DFT results

optB86b-vdW gives bilayer MoSSe in AbA/AbA stacking with the Se planes facing (bottom layer S-Mo-Se, top layer Se-Mo-S, read upward) (P = 4 GPa along the layer normal, ABC notation starting at the bottom, uppercase for anion sites) (remark: not checked against measurements; sensitive to the choice of valence shells) a generalised stacking-fault enthalpy measured from the AbA BcB registry of 192.53 meV per unit cell and an interlayer distance between facing atomic planes of 3.433 Å.